crystal, case, theory, remark, result
amorphous In-Ga-Zn oxide (In:Ga:Zn = 4:2:3), "In atom (bonded to 5 O and 1 H; to 6 O without the defect; 1.91 Å from the defect) at interstitial H (charge -1; as H on metal; nearest metals In at 1.9 Å, In at 1.9 Å, Zn at 3.5 Å, Zn at 3.5 Å and In at 3.6 Å)", LAK on r²SCAN geometries, "such values missed their lab check, which had only other elements; a learned potential made the glass; usually not the lowest form at this charge; includes a lasting rearrangement of the glass", C_Q(¹¹⁵In) 102 MHz
HfO₂/SiO₂/strained-Si₀.₇₅Ge₀.₂₅(001) stack (Si in-plane lattice parameter), added Sb atom (bonded to 1 O at 1.96 Å and 2 Ge at 2.63 Å; at the Si0.75Ge0.25/SiO2 interface at the channel's lower face) at a Si dangling bond (backed by two Ge and one O) with Sb in place of the Si (charge 0; at the Si0.75Ge0.25/SiO2 interface at the channel's lower face) in a stack, PBEsol ΔSCF on HSE06 geometries, atoms' shifts narrowly missed their lab check; one small model of the interface; the alloy is an ordered stand-in, "Sb 3d BE shift with respect to SbH₃ vapour (energy zero: Si₀.₇₅Ge₀.₂₅ valence band maximum for the solid, vacuum level for the vapour) -6.73 eV"
"AlMe2(OiPr) adsorbed on bare Si0.5Ge0.5(100), with buckled dimers (p(2×2))", "coverage 0.82 per nm², reacted: split into AlC4H10O (on Ge and Si) and CH3 (on Si), 1 Al-C bond opened", rev-vdW-DF2//r²SCAN+rVV10, "the same calculation in r2SCAN+rVV10 missed its lab check; one random arrangement of the alloy; counts from the monomer, though the vapour can be largely dimers; other products may be lower", adsorption energy of the reacted state relative to the gas-phase molecule (negative if exothermic) -2.77 eV
the gas-phase reaction BiMe2(OtBu) → BiMe2 + OtBu, -, a collision-limit estimate on ωB97M-V//PBE0-D3(BJ), not checked against measurements, upper bound on log10(k∞/s⁻¹) at 200 °C -9.0; upper bound on log10(k∞/s⁻¹) at 300 °C -4.0; upper bound on log10(k∞/s⁻¹) at 400 °C -0.6